Calculated properties

- rhombohedral NiCaRb2Cl6 (R-3m): r2SCAN+U+rVV10 distance between the nearest nickel and chlorine atoms 2.39 angstrom, distance between the nearest calcium and chlorine atoms 2.64 angstrom, distance between the nearest rubidium and chlorine atoms 3.48 angstrom
- hexagonal Sn3IrRu2Mg3 (P-62m): r2SCAN density of states at the Fermi level 0.44 per eV per atom
- monoclinic Ta3ZrLaO11 (C2): HSE06 calculated minimum vertical gap between the valence and conduction bands 5.07 eV, calculated band gap including spin-orbit coupling 4.85 eV, calculated direct band gap with SOC 5.00 eV
- orthorhombic Cu2OF2 (Fddd): r2SCAN shifted to the HSE06 gap static index of refraction (electronic only) 1.69, electronic contribution to the dielectric constant 2.87, refractive index at 589 nm 1.74, birefringence in the long-wavelength limit 0.162, double refraction for 589 nm light 0.184, Abbe number (ν_d) 20
- orthorhombic NbTa2ZrB4 (Pmm2): r2SCAN ρ × λ (worst axis) 29.9 ×10⁻¹⁶ Ω m²
- tetragonal LaCa2N (P4/nmm): r2SCAN+rVV10 interband ε_2 at 0.5 eV 49, interband ε_2 at 0.75 eV 22, interband ε_2 at 1 eV 16, interband ε_2 at 1.25 eV 13, interband ε_2 at 1.5 eV 11, interband ε_2 at 2 eV 4.2
- KLiIBr (P3m1): r2SCAN+rVV10 shifted to the HSE06 gap energy at which direct absorption first reaches 1 per micrometre 5.42 eV, calculated energy difference ΔE (absorption onset minus band gap) 0.02 eV, energy at which direct absorption first reaches 10 per micrometre 6.08 eV, direct absorption coefficient at 589 nm 0.00 per μm, ideal PCE at 0.5 μm absorber thickness (direct transitions only) 0.0 %
- tetragonal Cu4Pt15Pd (P4/mmm): r2SCAN Bader volume averaged over Pd sites 13.4 Å3, Bader volume averaged over Pt sites 15.9 Å3, Bader volume averaged over Cu sites 9.8 Å3